- Sc$_2$ZrO(10$\bar{1}$0) slab (P6$_3$/mmc), thickness t = 10.9 Å: HSE06 electronic DOS in a window of about ±0.2 eV centered on the Fermi energy 0.741 states/eV per atom
- FeCo$_5$Zn$_2$ (I4/mmm): LDA electronic DOS in a window of about ±0.2 eV centered on the Fermi energy 0.858 states/eV per atom, degree of spin polarisation around E$_F$ -56.35 %, highest spin moment of any atom 2.746 μ_B
- Ti$_5$O$_2$, (001)-cut slab, t ≈ 8 Å, outermost Ti atoms replaced with Zr: r2SCAN electronic DOS in a window of about ±0.2 eV centered on the Fermi energy 0.762 states/eV per atom
- Ta2Nb2CrN5 (I4mm): r2SCAN+rVV10 (remark: not the ground state) electronic DOS in a window of about ±0.2 eV centered on the Fermi energy 0.376 states/eV per atom, degree of spin polarisation around E$_F$ 6.92 %, highest spin moment of any atom 2.639 μ_B
- CoNi$_5$(110) slab (P4/mmm), thickness t = 6.9 Å: LDA electronic DOS in a window of about ±0.2 eV centered on the Fermi energy 1.570 states/eV per atom, degree of spin polarisation around E$_F$ -80.26 %, highest spin moment of any atom 1.802 μ_B
- Nb$_2$MoCo(110) slab (P4/mmm), thickness t = 8.9 Å: PBEsol electronic DOS in a window of about ±0.2 eV centered on the Fermi energy 0.842 states/eV per atom, degree of spin polarisation around E$_F$ 0.78 %, highest spin moment of any atom 0.878 μ_B
- Pd$_3$As$_2$(010) slab (Ibam), thickness t = 20.5 Å: PBEsol electronic DOS in a window of about ±0.2 eV centered on the Fermi energy 0.378 states/eV per atom
- ScHf$_2$N$_3$(11$\bar{2}$0) slab (P$\bar{3}$m1), thickness t = 9.5 Å: r2SCAN+SOC electronic DOS in a window of about ±0.2 eV centered on the Fermi energy 0.449 states/eV per atom
- Ca6PdBi2 (P-62m), (10-10) surface, 21.7 Å film: r2SCAN electronic DOS in a window of about ±0.2 eV centered on the Fermi energy 0.570 states/eV per atom
- Cr$_2$Al$_3$(001) slab (P4$_1$32), thickness t = 12.9 Å: PBEsol (remark: doubtful) electronic DOS in a window of about ±0.2 eV centered on the Fermi energy 0.765 states/eV per atom, degree of spin polarisation around E$_F$ 4.52 %, highest spin moment of any atom 1.889 μ_B
- Co$_3$Ni(11$\bar{2}$0) slab (R$\bar{3}$m), thickness t = 4.9 Å: HSE06 electronic DOS in a window of about ±0.2 eV centered on the Fermi energy 0.252 states/eV per atom, degree of spin polarisation around E$_F$ 19.91 %, highest spin moment of any atom 2.186 μ_B
- Nb2Rh (I4/mcm), (101) surface, 10.0 Å film: HISS electronic DOS in a window of about ±0.2 eV centered on the Fermi energy 0.744 states/eV per atom
- ZrWSi, (001)-cut slab, thickness: approx. 8 Å, indexing: ordered cell: MS1 electronic DOS in a window of about ±0.2 eV centered on the Fermi energy 0.655 states/eV per atom
- ZnAl (P4/nmm), (100) surface, 12.7 Å film: rMGGAC electronic DOS in a window of about ±0.2 eV centered on the Fermi energy 0.354 states/eV per atom
- CaVGe3 (P63/mmc): r2SCAN+D3(BJ)-ATM electronic DOS in a window of about ±0.2 eV centered on the Fermi energy 0.376 states/eV per atom
- epsilon-Cu$_3$Sn(001) slab (Pmmn), thickness t = 14.3 Å: r2SCAN+SOC electronic DOS in a window of about ±0.2 eV centered on the Fermi energy 0.347 states/eV per atom